Simulation summary

the study of adsorption in HSE06+D4 (starting from r²SCAN's structures) run on Ni5CuZn2N [P4/mmm], (001) surface finished: N adsorption energy (HSE06+D4) = -1.20 eV, O adsorption energy (HSE06+D4) = -0.51 eV, E_ads(N) − E_ads(O) (HSE06+D4) = -0.69 eV